Computed values

Crystal; System; Method; Remark; Isotropic ²³Na hyperfine coupling a [MHz]; Axial ²³Na hyperfine coupling b (A∥ = a + 2b) [MHz]
B4 zinc monoxide; Na_Zn–Ag_Zn center, charge 0, spin 1, about Cs symmetry, nucleus: Na with 4 O at 2.17 to 2.24 Å, part of the defect, 3.2 Å from the atom with the most spin; DD-PBE0 on HSE06 geometries; the isotropic part lacks core polarization; -1.46; 0.55